DFT results

1. Gd4PtHg2Ga in Pmmm, -2.25% uniaxial strain along [010], other dimensions held: SevenNet-l3i5 (machine-learned potential) min. optical phonon freq. at Γ (imag. as negative) 17.24 cm⁻¹
2. tetragonal MoAu₃ in I4/mmm: SevenNet-0 (machine-learned potential) min. optical phonon freq. at Γ (imag. as negative) 41.33 cm⁻¹
3. tetragonal Hf₃ZrCu₄ in P4/mmm: MACE-MPA-0 (machine-learned potential) min. optical phonon freq. at Γ (imag. as negative) 51.00 cm⁻¹
4. C15 UAl₂: MACE-MPA-0 (machine-learned potential) min. optical phonon freq. at Γ (imag. as negative) 53.97 cm⁻¹
5. monoclinic In₂SnF₆ in C2/m: PET-OMat-S (machine-learned potential) min. optical phonon freq. at Γ (imag. as negative) 38.52 cm⁻¹
6. C24H15F6O8SbS8 in P-1: rVV10 min. optical phonon freq. at Γ (imag. as negative) -917.8 cm⁻¹
7. hexagonal TaNi₇ in P6̄m2: MACE-MPA-0 (machine-learned potential) min. optical phonon freq. at Γ (imag. as negative) 92.89 cm⁻¹
8. triclinic C₂₀H₁₀N₄S₂ in P1̄, at 3 GPa: PET-OMat-S+D3(BJ) (machine-learned potential) min. optical phonon freq. at Γ (imag. as negative) 36.30 cm⁻¹
9. tetragonal Ti₃Co₄Al in P4/mmm: MACE-MPA-0 (machine-learned potential) min. optical phonon freq. at Γ (imag. as negative) 128.0 cm⁻¹
10. orthorhombic NaSn₂Te₃ in Immm: PET-OMat-S (machine-learned potential) min. optical phonon freq. at Γ (imag. as negative) 42.65 cm⁻¹
11. hexagonal Zr₂AlO in P6₃/mmc: HISS min. optical phonon freq. at Γ (imag. as negative) 90.52 cm⁻¹
12. hexagonal LuZnGe in P6₃/mmc: DFT-r2SCAN (remark: doubtful: it relaxed to a cell whose proportions differ from the given one's by over 8%) min. optical phonon freq. at Γ (imag. as negative) 49.64 cm⁻¹
13. tetragonal Cr₂Fe₂PtNi₃ in I4mm: DFT-r2SCAN (remark: doubtful: it relaxed to a cell whose proportions differ from the given one's by over 8%) min. optical phonon freq. at Γ (imag. as negative) 116.7 cm⁻¹
14. CsKWBr6 in F-43m: DFT-PBEsol min. optical phonon freq. at Γ (imag. as negative) 27.10 cm⁻¹
15. tetragonal Mg₂Hg₃Te₅ in I4̄m2: PET-MAD-S 1.6 (machine-learned potential) min. optical phonon freq. at Γ (imag. as negative) 16.04 cm⁻¹
16. MgIn2 in I4/mmm, +1.5% uniaxial strain along [110]: MACE-MPA-0 (machine-learned potential) min. optical phonon freq. at Γ (imag. as negative) 41.80 cm⁻¹
17. triclinic C₁₈H₁₆N₂O₄ in P1̄, at 1.5 GPa: r2SCAN+D3(BJ) min. optical phonon freq. at Γ (imag. as negative) 69.33 cm⁻¹
18. TiPt6Sn in P4/mmm: PET-OMat-S (machine-learned potential) min. optical phonon freq. at Γ (imag. as negative) 64.73 cm⁻¹
19. hexagonal HfPo in P6₃/mmc: PET-MAD-S 1.6 (machine-learned potential) min. optical phonon freq. at Γ (imag. as negative) 73.65 cm⁻¹
20. C18H10Cl2O2Se2 in P21/c: rVV10 min. optical phonon freq. at Γ (imag. as negative) 24.70 cm⁻¹
21. CsNa2Bi in R-3m: DFT-PBEsol min. optical phonon freq. at Γ (imag. as negative) 25.76 cm⁻¹
22. tetragonal Zn₅S₄Te in I4̄: SevenNet-0 (machine-learned potential) min. optical phonon freq. at Γ (imag. as negative) 72.70 cm⁻¹
23. ScCuZnAl in F-43m: HSE12 min. optical phonon freq. at Γ (imag. as negative) 131.7 cm⁻¹
24. hexagonal Ti₄AlC₂O in P6̄m2: MACE-MPA-0 (machine-learned potential) min. optical phonon freq. at Γ (imag. as negative) 77.06 cm⁻¹
25. orthorhombic OsCo₅Ga₆ in Immm: PET-OMat-S (machine-learned potential) min. optical phonon freq. at Γ (imag. as negative) 92.28 cm⁻¹
26. cubic TiAg₂Al in Fm3̄m: AM05 min. optical phonon freq. at Γ (imag. as negative) 125.7 cm⁻¹
27. Fe7InAl4 in P-3m1: MACE-MPA-0 (machine-learned potential) min. optical phonon freq. at Γ (imag. as negative) 80.27 cm⁻¹
28. monoclinic BaSrPt₂Ga₃ in Cm: PET-OMat-S (machine-learned potential) min. optical phonon freq. at Γ (imag. as negative) 50.97 cm⁻¹
29. hexagonal YAl₂Ga₆ in P6/mmm: SevenNet-0 (machine-learned potential) min. optical phonon freq. at Γ (imag. as negative) -32.17 cm⁻¹
30. triclinic C₆H₂B₂Cl₂O₄ in P1̄, at 1 GPa: rVV10 min. optical phonon freq. at Γ (imag. as negative) 70.32 cm⁻¹
31. tetragonal Lu₂IrCo in P4/mmm: PET-OMat-S (machine-learned potential) min. optical phonon freq. at Γ (imag. as negative) 80.26 cm⁻¹
32. Pd3Ni3GeSi5 in P4mm: DFT-PBEsol min. optical phonon freq. at Γ (imag. as negative) 68.05 cm⁻¹